compound & case & theory & remark & longitudinal surface stress along the 4.90 Å edge of the surface cell (negative if compressive) [N/m] & surface stress component perpendicular to the 4.90 Å axis (positive in tension) [N/m] & magnitude of the surface shear stress along the 4.90 Å cell edge [N/m] \\
\hline
free-standing HfO₂ slab (parent phase: non-polar orthorhombic Pbcn, orientation: (011), cation layers: 8) & indexed on a 4.9 × 5.7 × 5.2 Å cell, with 3 H2O taken up on each face per 38 Å² cell & r2SCAN+rVV10 & not checked against measurements & 1.07 & 0.61 & 0.00 \\